[r²SCAN] Ca2Pb3Si3O11 in P-6, hexagonal, (10-10) slab: surface energy = 0.76 J/m²
[r2SCAN+U, quasi-harmonic to first order] Li2VO3 in C2/m: mean linear thermal expansion at 300 K by r2SCAN+U = 18.0 10⁻⁶/K, mean Grüneisen parameter at 300 K by r2SCAN+U = 1.64, thermal pressure coefficient at 300 K by r2SCAN+U = 5.82 MPa/K
[linear response in r2SCAN] YMg5Zr4 in Cmmm, orthorhombic, spin-orbit: if heavy: electron-phonon coupling λ = 0.58
[r²SCAN] Ag3In8Ga in C2, monoclinic, (111) slab: surface energy = 0.58 J/m²
[Boltzmann equation in r2SCAN] 2H-SiC in P63mc, temperature: 300: mean lattice thermal conductivity at 300 K by the Boltzmann equation in r2SCAN = 477.29 W/(m K), lattice thermal conductivity in r2SCAN at 300 K in the worst direction = 428.9 W/(m K), ratio of the best direction's lattice thermal conductivity to the worst's at 300 K by the Boltzmann equation in r2SCAN = 1.17, mean width of the phonons, as a share of their frequency, at 300 K by the Boltzmann equation in r2SCAN = 0.13 %, share of the lattice thermal conductivity that is tunnelling between modes at 300 K by the Boltzmann equation in r2SCAN = 0.01 %; vs expt.: SiC (6H, P63mc): thermal conductivity 4.9 W/(cm K), or 490 W/(m K) (298 K)
[HSE] Hf3SiO8 in I-42m, tetragonal: theoretical band gap = 6.32 eV
[r²SCAN] LiAlSi7As2 in P3m1: magnetic moment = 0.00 μB per atom
[r2SCAN+rVV10] Er2HfS5 in Pnma, orthorhombic: formation energy = -2.19 eV per atom